Simulation summary

- Ga2Hf9MgSb4 [I-42m], element: Sb: r2SCAN+rVV10, harmonic root-mean-square displacement of Sb along one axis at 298 K by r2SCAN with dispersion forces 0.079 Å